r2SCAN+rVV10 run on BaAgP (I41md) finished: P-site Vzz = -5.71 ×10²¹ V/m², electric field gradient asymmetry η at the phosphorus nucleus = 0.02
r2SCAN meta-GGA run on Ta3MoCo2 (Fmm2) finished: unscreened free-carrier plasma energy ħω_p = 3.29 eV, minimum unscreened plasma energy over polarizations = 3.17 eV, lowest plasmon energy = 20.99 eV, solar energy absorption of an opaque layer = 38 %, visible transmittance T_vis at a film thickness of 10 nm = 15 %, spectral width of the hyperbolic regime = 0.00 eV
r2SCAN meta-GGA run on Rh6IrPd (C2/m) finished: calculated energy gap including spin-orbit interaction = 0.00 eV
r2SCAN meta-GGA run on Na2LiAgSe2 (Ibam) finished: c-axis hole effective mass = 0.39 m₀, hole mass along the a-axis = 0.75 m₀, hole effective mass along the b axis = 2.2 m₀
r2SCAN meta-GGA run on SrPt4Si4 (I422) finished: CIE 1976 lightness = 70, a* value = 0.00, colour coordinate b* = -9, CIELAB chroma C* = 9
r2SCAN+rVV10 shifted to the HSE06 gap run on BaNdAgTe2Se (Cmcm) (remark: 4f levels left out) finished: calculated onset–gap separation (E_onset − E_gap) = 0.49 eV, direct optical absorption onset E_onset at 10 μm⁻¹ = 3.05 eV, coefficient of direct absorption for 589 nm light = 2.7 per μm, ideal PCE at 0.5 μm absorber thickness (direct transitions only) = 16.4 %
r2SCAN meta-GGA run on Y2Ag2SeS3 (Cm) finished: ⟨V_Bader⟩(Ag) = 20.4 Å³, ⟨V_Bader⟩(Y) = 14.6 Å³, ⟨V_Bader⟩(Se) = 29.7 Å³, ⟨V_Bader⟩(S) = 27.0 Å³
r2SCAN+rVV10 run on Zn5Te4Se (P3m1) finished: average electron effective mass = 0.23 m₀